{"compound": "Sc6O", "space_group": "P-31m", "method": "TPSS", "calculated bandgap [eV]": 0.0}
{"compound": "RbK2TaSe4", "space_group": "I-42m", "method": "MACE-MPA-0 (machine-learned potential)", "volume per atom [Å^3/atom]": 38}
{"compound": "TiIrAgCu", "space_group": "F-43m", "system": "on the lattice of TiIrPdCu", "method": "vdW-DF2", "mean density of states in a window of roughly ±0.2 eV centred on EF [states/eV per atom]": 0.738, "average band velocity magnitude at EF [10⁵ m/s]": 3.610}
{"compound": "Pt4NiAu", "space_group": "P4/mmm", "method": "PBEsol", "ΔHf [eV/atom]": 0.0}
{"compound": "rock-salt MgSe", "space_group": "Fm-3m", "system": "+1.8% shear strain between [110] and [001]", "observed": "unstrained MgSe (zinc blende, F-43m): band gap = 4.05 eV (300 K)", "method": "evGW@r2SCAN", "calculated bandgap [eV]": 3.4}
{"compound": "BaY", "space_group": "P-6m2", "method": "HSE06", "mean density of states in a window of roughly ±0.2 eV centred on EF [states/eV per atom]": 1.592, "average band velocity magnitude at EF [10⁵ m/s]": 2.051}
{"compound": "SrCu2Se2", "space_group": "I4/mmm", "method": "optPBE-vdW", "me* [mₑ]": 0.11}
{"compound": "gamma-germanium monotelluride", "method": "rVV10", "remark": "doubtful: a label or description may not fit the structure that was computed", "lowest Γ-point phonon frequency excluding acoustic modes (imaginary reported as negative) [1/cm]": 25.56}